1. Bi2Ga2Al2S9 (Pbam): MACE-MPA-0 (machine-learned potential) (remark: without LO-TO splitting) highest zone-center phonon 391 cm-1
2. Sr2HfRuO6 (I4/m), -1% (100) biaxial strain: RPBE density of states within about 0.2 eV of the Fermi level 0.283 states/eV per atom, spin polarisation near the Fermi level -98.96 %, largest spin moment on one atom 1.368 μB, energy relative to the unstrained cell 2.504 meV/atom, mean in-plane stress, positive in tension -3.021 GPa
3. 1T-VCl2 (P-3m1): PET-OMat-S+D3(BJ) (machine-learned potential) (remark: not the ground state) volume 20.8 Å³/atom
4. W3PtS2Se6 (P3m1): PBE+D3(BJ) density of states within about 0.4 eV of the Fermi level 0.232 states/eV per atom, shear modulus (Hill average) 37.23 GPa, Young's modulus (Hill average) 90.36 GPa, elastic constant C11 167.0 GPa, elastic constant C12 33.58 GPa, elastic constant C13 17.16 GPa